Calculated properties

Calculations on monoclinic Sc₂LaCs₃S₆ (Cm) with DFT (LDA) yield a formation energy of -1.89 eV atom⁻¹.
With r2SCAN+D4, we obtain for monoclinic InTl₃Ba₄As₄ (Cm) (remark: doubtful: it includes the strain energy of another functional's geometry) a formation energy of -0.89 eV atom⁻¹.
With DFT (LDA), we obtain for tetragonal GaRuSr₂N (P4/mmm) a formation energy of -0.65 eV atom⁻¹.
With r2SCAN+SOC, we obtain for Mg6InAl (P4/mmm) a formation energy of -0.05 eV atom⁻¹.
With DFT-PBEsol, we obtain for orthorhombic MoLaN₃ (Pmc2₁) (remark: doubtful: it relaxed to a cell whose proportions differ from the given one's by over 8%) a formation energy of -1.01 eV atom⁻¹.
Calculations on orthorhombic-I zirconium dioxide with N12 (remark: doubtful: it includes the strain energy of another functional's geometry) yield a formation energy of -3.41 eV atom⁻¹. In the lab, ZrO2 (monoclinic, P21/c) shows a formation enthalpy of -1100.6 kJ/mol, or -3.8023 eV/atom (298 K).
Calculations on Cd2SnSiP4 (I-4) with r2SCAN+SOC (remark: doubtful: it includes the strain energy of another functional's geometry) yield a formation energy of -0.23 eV atom⁻¹.
Calculations on Mg4Te7O (R3) with rMS-RPBEl yield a formation energy of -0.70 eV atom⁻¹.
With DFT-r2SCAN, we obtain for rhombohedral Sn₃Si₄C₃ (R3m) a formation energy of 0.60 eV atom⁻¹.
With DFT-PBEsol, we obtain for BaSr3Ag4In4 (Pm) a formation energy of -0.37 eV atom⁻¹.
Calculations on Zn3Ag (P-6m2) with DFT-HSE06 yield a formation energy of -0.04 eV atom⁻¹. In experiments on Zn3Ag (P63/mmc), the formation enthalpy is -0.0564 eV/atom (298 K).
With DFT-r2SCAN, we obtain for cubic Sn₂V₆O (Fm3̄m) a formation energy of -0.46 eV atom⁻¹.
With DFT-PBEsol, we obtain for CdPdAu6 (I4/mmm) a formation energy of -0.12 eV atom⁻¹.
Calculations on BaLaCuS2Se (Cmcm) with PBEsol+D3 yield a formation energy of -1.80 eV atom⁻¹.
With DFT-PBEsol, we obtain for rhombohedral InNaS₂ (R3̄m) a formation energy of -0.91 eV atom⁻¹.
With DFT-PBEsol, we obtain for rhombohedral InSbO₃ (R3m) a formation energy of -1.38 eV atom⁻¹.
Calculations on rhombohedral IrRbSe₂ (R3̄m) with DFT-r2SCAN yield a formation energy of -0.75 eV atom⁻¹.
With r2SCAN+SOC, we obtain for tetragonal Rh₄YP₃ (P4/mmm) a formation energy of -1.06 eV atom⁻¹.
With SOGGA, we obtain for orthorhombic AgAuY₂ (Amm2) a formation energy of -0.58 eV atom⁻¹.
Calculations on hexagonal ZnZr₂N (P6₃/mmc) with DFT-r2SCAN yield a formation energy of -1.07 eV atom⁻¹.
With DFT-r2SCAN, we obtain for tetragonal AlTiTa₂N₂ (P4/nmm) a formation energy of -0.76 eV atom⁻¹.
With DFT-HSE06, we obtain for orthorhombic Pb₃Sn₂Si₃ (Amm2) a formation energy of 0.34 eV atom⁻¹.
Calculations on orthorhombic ordered CGe₀.₅Si₃.₅ (Imm2) with DFT-r2SCAN yield a formation energy of 0.28 eV atom⁻¹.
With DFT-r2SCAN, we obtain for rhombohedral ordered ZnAl₁.₅In₀.₅O₄ (R3̄m) a formation energy of -2.56 eV atom⁻¹.